Relaxed structures from a DFT study of CH3 adsorbed on Co/Si-terminated CoSi(100) precovered with 3.4 CO per nm²

They can include metastable forms and reference structures, such as a clean host or a free molecule. Learned potentials proposed many of the starting structures, and made any amorphous part.

A slab (C5Co48H3O4Si48), relaxed in rev-vdW-DF2 with the first 48 atoms held:
108
Lattice="12.4992 0 0 -3.1248 9.3744 0 0 0 22.5" pbc="T T F"
Co 0 2.219 6
Co 6.25 2.219 6
Co 3.125 5.344 6
Co 9.374 5.344 6
Co 0 8.469 6
Co 6.25 8.469 6
Si 0.983 0 6.055
Si 7.232 0 6.055
Si 4.107 3.125 6.055
Si 10.357 3.125 6.055
Si 0.983 6.25 6.055
Si 7.232 6.25 6.055
Si 4.687 0.58 6.874
Si 10.937 0.58 6.874
Co 2.468 1.562 6.929
Co 8.718 1.562 6.929
Si 1.562 3.704 6.874
Si 7.812 3.704 6.874
Co -0.657 4.687 6.929
Co 5.593 4.687 6.929
Si -1.562 6.829 6.874
Si 4.687 6.829 6.874
Co 2.468 7.812 6.929
Co 8.718 7.812 6.929
Co 4.687 2.468 8.21
Co 10.937 2.468 8.21
Co 1.562 5.593 8.21
Co 7.812 5.593 8.21
Co -1.562 8.718 8.21
Co 4.687 8.718 8.21
Si 0.58 1.562 8.264
Si 6.829 1.562 8.264
Si 3.704 4.687 8.264
Si 9.954 4.687 8.264
Si 0.58 7.812 8.264
Si 6.829 7.812 8.264
Co 5.344 0 9.139
Co 11.594 0 9.139
Si 3.125 0.983 9.084
Si 9.374 0.983 9.084
Co 2.219 3.125 9.139
Co 8.469 3.125 9.139
Si 0 4.107 9.084
Si 6.25 4.107 9.084
Co -0.906 6.25 9.139
Co 5.344 6.25 9.139
Si 3.125 7.232 9.084
Si 9.374 7.232 9.084
Co 0.01 2.227 10.427
Co 6.265 2.231 10.421
Co 3.137 5.343 10.426
Co 9.384 5.351 10.421
Co 0.015 8.47 10.414
Co 6.263 8.458 10.412
Si 0.99 0.004 10.481
Si 7.233 0.001 10.48
Si 4.105 3.127 10.501
Si 10.359 3.135 10.494
Si 0.988 6.25 10.496
Si 7.234 6.25 10.499
Si 4.699 0.561 11.3
Si 10.938 0.57 11.296
Co 8.727 1.53 11.288
Si 1.582 3.687 11.317
Si 7.823 3.687 11.303
Si -1.546 6.818 11.293
Si 4.706 6.814 11.293
Co 2.467 7.816 11.337
Co 8.711 7.821 11.34
Co 2.486 1.514 11.365
Co -0.66 4.696 11.356
Co 5.59 4.688 11.366
Co 4.713 2.428 12.587
Co 10.96 2.455 12.606
Co 1.612 5.615 12.615
Co 7.862 5.587 12.616
Co -1.518 8.69 12.576
Co 4.744 8.7 12.586
Si 0.572 1.504 12.776
Si 6.851 1.518 12.852
Si 3.718 4.609 12.891
Si 9.986 4.633 12.891
Si 0.59 7.786 12.877
Si 6.849 7.758 12.869
Si 9.428 0.925 13.426
Co 2.165 3.046 13.435
Co 8.451 3.044 13.412
Si 3.216 7.139 13.421
Si 9.463 7.147 13.428
Si 0.09 4.032 13.46
Si 6.342 3.999 13.471
Co 2.282 9.24 13.54
Si 3.233 0.893 13.582
Co -0.886 6.145 13.564
Co 5.361 6.132 13.559
Co 8.493 9.237 13.559
H 2.193 2.665 15.235
C 5.565 0.006 15.272
C 2.64 1.605 15.262
C 5.447 6.245 15.307
C -0.764 6.268 15.308
C 8.533 9.361 15.305
H 1.859 0.993 15.732
H 3.5 1.714 15.937
O 5.671 0.117 16.419
O 11.692 0.083 16.457
O 5.509 6.345 16.457
O -0.674 6.381 16.455

A slab (C5Co48H3O4Si48), relaxed in rev-vdW-DF2 with the first 48 atoms held:
108
Lattice="12.4992 0 0 -3.1248 9.3744 0 0 0 22.5" pbc="T T F"
Co 0 2.219 6
Co 6.25 2.219 6
Co 3.125 5.344 6
Co 9.374 5.344 6
Co 0 8.469 6
Co 6.25 8.469 6
Si 0.983 0 6.055
Si 7.232 0 6.055
Si 4.107 3.125 6.055
Si 10.357 3.125 6.055
Si 0.983 6.25 6.055
Si 7.232 6.25 6.055
Si 4.687 0.58 6.874
Si 10.937 0.58 6.874
Co 2.468 1.562 6.929
Co 8.718 1.562 6.929
Si 1.562 3.704 6.874
Si 7.812 3.704 6.874
Co -0.657 4.687 6.929
Co 5.593 4.687 6.929
Si -1.562 6.829 6.874
Si 4.687 6.829 6.874
Co 2.468 7.812 6.929
Co 8.718 7.812 6.929
Co 4.687 2.468 8.21
Co 10.937 2.468 8.21
Co 1.562 5.593 8.21
Co 7.812 5.593 8.21
Co -1.562 8.718 8.21
Co 4.687 8.718 8.21
Si 0.58 1.562 8.264
Si 6.829 1.562 8.264
Si 3.704 4.687 8.264
Si 9.954 4.687 8.264
Si 0.58 7.812 8.264
Si 6.829 7.812 8.264
Co 5.344 0 9.139
Co 11.594 0 9.139
Si 3.125 0.983 9.084
Si 9.374 0.983 9.084
Co 2.219 3.125 9.139
Co 8.469 3.125 9.139
Si 0 4.107 9.084
Si 6.25 4.107 9.084
Co -0.906 6.25 9.139
Co 5.344 6.25 9.139
Si 3.125 7.232 9.084
Si 9.374 7.232 9.084
Co 0.011 2.212 10.412
Co 6.259 2.218 10.425
Co 3.138 5.346 10.418
Co 9.391 5.352 10.423
Co 0.013 8.473 10.425
Co 6.266 8.477 10.415
Si 0.985 0.01 10.494
Si 4.109 3.126 10.496
Si 10.36 3.125 10.485
Si 0.991 6.246 10.488
Si 7.237 6.261 10.488
Si 4.106 9.37 10.498
Si 4.708 0.562 11.316
Si 10.953 0.569 11.296
Co 2.467 1.571 11.348
Co 8.708 1.569 11.346
Si 1.57 3.69 11.304
Si 7.829 3.692 11.29
Co -0.643 4.657 11.293
Co 5.586 4.689 11.338
Si -1.555 6.811 11.299
Si 4.702 6.808 11.302
Co 2.493 7.765 11.37
Co 8.712 7.815 11.354
Co 4.734 2.49 12.615
Co 10.979 2.451 12.594
Co 1.606 5.568 12.593
Co 7.857 5.566 12.584
Co -1.531 8.723 12.599
Co 4.728 8.676 12.592
Si 0.579 7.767 12.778
Si 0.596 1.519 12.878
Si 6.842 1.487 12.878
Si 9.984 4.638 12.855
Si 3.711 4.654 12.883
Si 6.853 7.744 12.864
Si 9.439 0.876 13.427
Si 6.345 4.005 13.421
Si 0.06 4.062 13.44
Co -0.921 6.177 13.413
Co 2.178 9.305 13.437
Si 3.217 0.909 13.457
Si 9.477 7.143 13.467
Co 2.232 3.005 13.565
Co 8.499 2.996 13.558
Co 5.405 6.104 13.553
Si 3.234 7.144 13.591
Co 8.476 9.26 13.556
H 2.191 8.919 15.239
C 11.698 0.01 15.305
C 2.33 3.13 15.31
C 8.614 3.146 15.301
C 5.532 6.217 15.289
C 2.64 7.859 15.27
H 1.851 7.247 15.729
H 3.495 7.968 15.951
O 8.694 3.26 16.448
O 5.621 6.309 16.439
O 11.767 0.117 16.453
O 2.403 3.235 16.459

A slab (C5Co48H3O4Si48), relaxed in rev-vdW-DF2 with the first 48 atoms held:
108
Lattice="12.4992 0 0 -3.1248 9.3744 0 0 0 22.5" pbc="T T F"
Co 0 2.219 6
Co 6.25 2.219 6
Co 3.125 5.344 6
Co 9.374 5.344 6
Co 0 8.469 6
Co 6.25 8.469 6
Si 0.983 0 6.055
Si 7.232 0 6.055
Si 4.107 3.125 6.055
Si 10.357 3.125 6.055
Si 0.983 6.25 6.055
Si 7.232 6.25 6.055
Si 4.687 0.58 6.874
Si 10.937 0.58 6.874
Co 2.468 1.562 6.929
Co 8.718 1.562 6.929
Si 1.562 3.704 6.874
Si 7.812 3.704 6.874
Co -0.657 4.687 6.929
Co 5.593 4.687 6.929
Si -1.562 6.829 6.874
Si 4.687 6.829 6.874
Co 2.468 7.812 6.929
Co 8.718 7.812 6.929
Co 4.687 2.468 8.21
Co 10.937 2.468 8.21
Co 1.562 5.593 8.21
Co 7.812 5.593 8.21
Co -1.562 8.718 8.21
Co 4.687 8.718 8.21
Si 0.58 1.562 8.264
Si 6.829 1.562 8.264
Si 3.704 4.687 8.264
Si 9.954 4.687 8.264
Si 0.58 7.812 8.264
Si 6.829 7.812 8.264
Co 5.344 0 9.139
Co 11.594 0 9.139
Si 3.125 0.983 9.084
Si 9.374 0.983 9.084
Co 2.219 3.125 9.139
Co 8.469 3.125 9.139
Si 0 4.107 9.084
Si 6.25 4.107 9.084
Co -0.906 6.25 9.139
Co 5.344 6.25 9.139
Si 3.125 7.232 9.084
Si 9.374 7.232 9.084
Co 0.015 2.209 10.417
Co 6.262 2.227 10.414
Co 3.132 5.346 10.429
Co 9.389 5.356 10.425
Co 0.012 8.468 10.42
Co 6.265 8.471 10.418
Si 7.236 0.007 10.485
Si 4.103 3.122 10.498
Si 10.36 3.134 10.479
Si 0.985 6.246 10.501
Si 7.238 6.26 10.492
Si -2.134 9.372 10.495
Si 4.701 0.56 11.3
Si 10.947 0.568 11.288
Co 8.704 1.571 11.332
Si 1.574 3.687 11.32
Si 7.825 3.696 11.293
Co -0.638 4.658 11.303
Co 5.578 4.693 11.347
Si -1.548 6.81 11.304
Si 4.705 6.816 11.292
Co 2.465 7.815 11.346
Co 2.494 1.518 11.369
Co 8.716 7.816 11.359
Co 4.725 2.43 12.592
Co 10.96 2.454 12.574
Co 1.603 5.621 12.631
Co 7.842 5.564 12.594
Co -1.511 8.705 12.604
Co 4.742 8.693 12.589
Si 0.568 1.521 12.779
Si 6.849 1.502 12.851
Si 3.711 4.612 12.881
Si 9.979 4.637 12.866
Si 6.856 7.736 12.868
Si 0.594 7.79 12.902
Si 9.445 0.894 13.417
Co 2.163 3.051 13.437
Si 6.315 3.994 13.428
Co -0.927 6.174 13.413
Si 3.219 7.133 13.429
Si 0.072 4.056 13.452
Si 9.476 7.142 13.467
Si 3.238 0.904 13.587
Co 8.488 2.998 13.556
Co 5.371 6.113 13.569
Co 2.289 9.24 13.551
Co 8.472 9.259 13.554
H 2.194 2.67 15.243
C 2.646 1.613 15.27
C 8.602 3.153 15.3
C 5.461 6.252 15.314
C 2.427 9.362 15.285
C 8.541 9.362 15.303
H 1.87 0.997 15.743
H 3.509 1.724 15.941
O 5.654 0.098 16.433
O 8.683 3.272 16.447
O 11.711 0.077 16.455
O 5.532 6.367 16.462

A slab (C5Co48H3O4Si48), relaxed in rev-vdW-DF2 with the first 48 atoms held:
108
Lattice="12.4992 0 0 -3.1248 9.3744 0 0 0 22.5" pbc="T T F"
Co 0 2.219 6
Co 6.25 2.219 6
Co 3.125 5.344 6
Co 9.374 5.344 6
Co 0 8.469 6
Co 6.25 8.469 6
Si 0.983 0 6.055
Si 7.232 0 6.055
Si 4.107 3.125 6.055
Si 10.357 3.125 6.055
Si 0.983 6.25 6.055
Si 7.232 6.25 6.055
Si 4.687 0.58 6.874
Si 10.937 0.58 6.874
Co 2.468 1.562 6.929
Co 8.718 1.562 6.929
Si 1.562 3.704 6.874
Si 7.812 3.704 6.874
Co -0.657 4.687 6.929
Co 5.593 4.687 6.929
Si -1.562 6.829 6.874
Si 4.687 6.829 6.874
Co 2.468 7.812 6.929
Co 8.718 7.812 6.929
Co 4.687 2.468 8.21
Co 10.937 2.468 8.21
Co 1.562 5.593 8.21
Co 7.812 5.593 8.21
Co -1.562 8.718 8.21
Co 4.687 8.718 8.21
Si 0.58 1.562 8.264
Si 6.829 1.562 8.264
Si 3.704 4.687 8.264
Si 9.954 4.687 8.264
Si 0.58 7.812 8.264
Si 6.829 7.812 8.264
Co 5.344 0 9.139
Co 11.594 0 9.139
Si 3.125 0.983 9.084
Si 9.374 0.983 9.084
Co 2.219 3.125 9.139
Co 8.469 3.125 9.139
Si 0 4.107 9.084
Si 6.25 4.107 9.084
Co -0.906 6.25 9.139
Co 5.344 6.25 9.139
Si 3.125 7.232 9.084
Si 9.374 7.232 9.084
Co 0.01 2.227 10.427
Co 6.266 2.231 10.421
Co 3.137 5.343 10.425
Co 9.384 5.351 10.421
Co 0.014 8.47 10.414
Co 6.263 8.458 10.412
Si 0.99 0.005 10.481
Si 7.233 0.001 10.48
Si 4.106 3.127 10.5
Si 10.359 3.135 10.494
Si 0.988 6.25 10.496
Si 7.235 6.25 10.499
Si 4.699 0.561 11.3
Si 10.938 0.57 11.296
Co 8.728 1.53 11.288
Si 1.582 3.687 11.318
Si 7.823 3.687 11.303
Si -1.546 6.818 11.293
Si 4.706 6.814 11.293
Co 2.467 7.816 11.336
Co 8.711 7.821 11.34
Co 2.486 1.515 11.365
Co -0.66 4.697 11.356
Co 5.59 4.688 11.366
Co 4.713 2.428 12.586
Co 10.96 2.455 12.606
Co 1.612 5.616 12.614
Co 7.863 5.587 12.616
Co -1.518 8.691 12.576
Co 4.744 8.7 12.586
Si 0.572 1.504 12.777
Si 6.851 1.518 12.853
Si 3.717 4.609 12.891
Si 9.986 4.633 12.892
Si 0.591 7.786 12.876
Si 6.849 7.758 12.869
Si 9.429 0.925 13.427
Co 2.165 3.047 13.437
Co 8.451 3.044 13.412
Si 3.216 7.139 13.421
Si 9.463 7.147 13.428
Si 0.09 4.033 13.46
Si 6.342 3.999 13.471
Co 2.282 9.239 13.54
Si 3.233 0.894 13.582
Co -0.885 6.146 13.564
Co 5.361 6.132 13.559
Co 8.494 9.236 13.559
H 2.196 2.67 15.234
C 5.56 0 15.273
C 2.646 1.61 15.262
C 5.449 6.246 15.307
C -0.762 6.274 15.308
C 8.536 9.359 15.305
H 1.867 1 15.738
H 3.509 1.723 15.932
O 5.662 0.106 16.421
O 11.698 0.08 16.457
O 5.512 6.347 16.456
O -0.671 6.391 16.454

A slab (C5Co48H3O4Si48), relaxed in rev-vdW-DF2 with the first 48 atoms held:
108
Lattice="12.4992 0 0 -3.1248 9.3744 0 0 0 22.5" pbc="T T F"
Co 0 2.219 6
Co 6.25 2.219 6
Co 3.125 5.344 6
Co 9.374 5.344 6
Co 0 8.469 6
Co 6.25 8.469 6
Si 0.983 0 6.055
Si 7.232 0 6.055
Si 4.107 3.125 6.055
Si 10.357 3.125 6.055
Si 0.983 6.25 6.055
Si 7.232 6.25 6.055
Si 4.687 0.58 6.874
Si 10.937 0.58 6.874
Co 2.468 1.562 6.929
Co 8.718 1.562 6.929
Si 1.562 3.704 6.874
Si 7.812 3.704 6.874
Co -0.657 4.687 6.929
Co 5.593 4.687 6.929
Si -1.562 6.829 6.874
Si 4.687 6.829 6.874
Co 2.468 7.812 6.929
Co 8.718 7.812 6.929
Co 4.687 2.468 8.21
Co 10.937 2.468 8.21
Co 1.562 5.593 8.21
Co 7.812 5.593 8.21
Co -1.562 8.718 8.21
Co 4.687 8.718 8.21
Si 0.58 1.562 8.264
Si 6.829 1.562 8.264
Si 3.704 4.687 8.264
Si 9.954 4.687 8.264
Si 0.58 7.812 8.264
Si 6.829 7.812 8.264
Co 5.344 0 9.139
Co 11.594 0 9.139
Si 3.125 0.983 9.084
Si 9.374 0.983 9.084
Co 2.219 3.125 9.139
Co 8.469 3.125 9.139
Si 0 4.107 9.084
Si 6.25 4.107 9.084
Co -0.906 6.25 9.139
Co 5.344 6.25 9.139
Si 3.125 7.232 9.084
Si 9.374 7.232 9.084
Co 0.016 2.225 10.421
Co 6.263 2.213 10.409
Co 3.137 5.347 10.431
Co 9.382 5.355 10.423
Co 0.017 8.47 10.416
Co 6.261 8.469 10.422
Si 0.994 0.004 10.482
Si 7.234 0.001 10.496
Si 4.103 3.116 10.492
Si 10.36 3.142 10.485
Si 7.234 6.25 10.498
Si 0.988 6.255 10.497
Si 4.702 0.558 11.3
Si 10.947 0.571 11.285
Co 8.708 1.569 11.334
Si 1.581 3.689 11.316
Si 7.82 3.694 11.302
Co -0.666 4.697 11.349
Co 5.606 4.65 11.3
Si -1.546 6.819 11.296
Si 4.702 6.804 11.303
Co 8.707 7.822 11.348
Co 2.494 1.517 11.366
Co 2.474 7.811 11.354
Co 4.726 2.436 12.586
Co 10.967 2.45 12.58
Co 1.593 5.616 12.609
Co 7.852 5.571 12.621
Co -1.518 8.69 12.579
Co 4.749 8.71 12.61
Si 0.578 1.51 12.772
Si 6.844 1.517 12.864
Si 3.712 4.633 12.874
Si 9.977 4.619 12.877
Si 6.86 7.748 12.882
Si 0.589 7.779 12.886
Si 9.459 0.893 13.421
Co 2.167 3.054 13.433
Si 6.299 4.027 13.432
Co 5.334 6.161 13.414
Si 9.456 7.143 13.431
Si 0.086 4.032 13.454
Si 3.236 7.133 13.463
Co 2.268 9.249 13.539
Si 3.231 0.903 13.583
Co 8.496 2.983 13.562
Co -0.9 6.135 13.569
Co 8.498 9.252 13.561
H 2.212 2.695 15.234
C 11.687 0.001 15.306
C 2.655 1.633 15.262
C 8.56 3.126 15.309
C -0.781 6.253 15.315
C 2.408 9.355 15.275
H 1.876 1.03 15.746
H 3.523 1.744 15.927
O 5.63 0.08 16.424
O 11.74 0.105 16.456
O 8.614 3.239 16.457
O -0.697 6.356 16.463
